Calculated properties

hybrid DFT (HSE06) gives a nearest-neighbor Ge_{Al}–C_{O} pair in α-aluminum(III) oxide (charge +1, spin 1, about C1 symmetry, nucleus: O with 4 Al at 1.86 to 2.00 Å, 2.68 Å from the atom with the most spin) a ¹⁷O hyperfine coupling (A_xx + A_yy + A_zz)/3 of -12.1 MHz, a uniaxial hyperfine constant b of the oxygen-17 nucleus (A∥ = a + 2b) of -3.78 MHz, a ¹⁷O quadrupole coupling constant of 2.20 MHz, an asymmetry parameter η of 0.48, a net unpaired spin inside the atomic Voronoi polyhedron of 0.044 electrons and a spin-up minus spin-down s occupation in the atom's PAW sphere of 0.003 electrons.
r2SCAN on HSE06 geometries predicts that a nearest-neighbor W_{Hf}–Lu_{Hf} pair in monoclinic hafnium(IV) oxide (charge 0, spin 1/2, about C1 symmetry, nucleus: O with 1 W at 1.92 Å, 1 Hf at 2.10 Å and 1 Lu at 2.32 Å, 1.92 Å from the atom with the most spin) (remark: in a test radical the isotropic part was over 25% off the all-electron value) has a ¹⁷O hyperfine coupling (A_xx + A_yy + A_zz)/3 of -2.85 MHz and a uniaxial hyperfine constant b of the oxygen-17 nucleus (A∥ = a + 2b) of -6.67 MHz.
PBEsol on HSE06 geometries predicts that a nearest-neighbor S_{O}–S_{O} pair in α-quartz silicon(IV) oxide (charge +1, spin 1/2, about C2 symmetry, nucleus: O with 2 Si at 1.60 to 1.62 Å, 3.08 Å from the atom with the most spin, mean of 2 alike) has a ¹⁷O hyperfine coupling (A_xx + A_yy + A_zz)/3 of 0.78 MHz, a uniaxial hyperfine constant b of the oxygen-17 nucleus (A∥ = a + 2b) of -0.50 MHz, a ¹⁷O quadrupole coupling constant of -5.22 MHz and a net unpaired spin inside the atomic Voronoi polyhedron of 0.003 electrons.
r2SCAN on HSE06 geometries gives a nearest-neighbor Y_{Zr}–Ge_{Zr} pair in monoclinic zirconium(IV) oxide [No. 14] (charge 0, spin 1/2, about C1 symmetry, nucleus: O with 3 Zr at 2.12 to 2.18 Å and 1 O at 2.20 Å, with the most spin) (remark: a lower, rearranged state exists; in a test radical the isotropic part was over 25% off the all-electron value) a ¹⁷O hyperfine coupling (A_xx + A_yy + A_zz)/3 of -87.5 MHz and a uniaxial hyperfine constant b of the oxygen-17 nucleus (A∥ = a + 2b) of -81.3 MHz.